Computed values

We ran r2SCAN on Be impurity in tetragonal IrO$_2$ (iridium oxide) (P4$_2$/mnm) (Δμ$_i$ ≤ 0 and vacancy E$_f$ ≥ 0 as the only bounds on the rich limits, no limits from other compounds) (remark: this method missed its lab check; this route is in doubt) and found that its equilibrium activation energy of diffusion by Ir vacancies, from its most stable site (Ir-rich) is 7.61 eV and its equilibrium activation energy of diffusion by Ir vacancies, from its most stable site (O-rich) is 4.76 eV.